Si$_{4}$O$_{5}$N$_{2}$/Si(001), Si dangling bond (backed by three Si, a model of the Pb1 centre) near the interface, 1.0 Å into the Si from interface 2, total charge +1, reaction: Si-H → H in one of that atom's back bonds; r²SCAN (remark: one path at one site in one model; the bonds that change differ from those named; the same calculation in HSE06 missed its lab check); energy of the transition state relative to the neutral passivated site alone and a hole at the valence edge of Si 2.01 eV; energy of the final state relative to the neutral passivated site alone and a hole at the valence edge of Si 1.60 eV